TASK on r2SCAN geometries gives crystalline silicon (Fd-3m) doped to 1.5×10²¹ cm⁻³ with substitutional gallium (3.12 atomic percent) (periodic array of neutral dopants, at the undoped r2SCAN lattice, no spin-orbit coupling) (remark: not checked against measurements) an EV − EF (undoped host with the same number of holes in jellium) of 0.444 eV.
r2SCAN gives B-doped Si (Fd-3m, 9.2×10²⁰ cm⁻³, 1.85 at.% substitutional B) (periodic array of neutral dopants, at the undoped r2SCAN lattice, no spin-orbit coupling) (remark: not checked against measurements) an EV − EF (undoped host with the same number of holes in jellium) of 0.286 eV.
LAK on r2SCAN+rVV10 geometries gives 2H-WS2 (P63/mmc) with As on 6.25% of the S sites (2.3×10²¹ cm⁻³) (bulk layered crystal, periodic array of neutral dopants, at the undoped r2SCAN+rVV10 lattice, no spin-orbit coupling) (remark: not checked against measurements) an EV − EF (undoped host with the same number of holes in jellium) of 0.765 eV.
r2SCAN on r2SCAN+rVV10 geometries predicts that 2H-WSe2 (P63/mmc) with Nb on 2% of the W sites (3.2×10²⁰ cm⁻³) (bulk layered crystal, periodic array of neutral dopants, at the undoped r2SCAN+rVV10 lattice, no spin-orbit coupling) (remark: not checked against measurements; the sampled k-points may miss some valleys) has an energy difference between the valence band edge and the Fermi level (Ev − EF) of 0.179 eV and a conduction band edge energy measured from the Fermi level of 1.293 eV.